According to r²SCAN, neutral Al_Ta (site 1 of 3) in hexagonal Ta6CrAlC4 (P-6m2) (48-atom cell, from the pure elements) has a formation energy of 1.97 eV.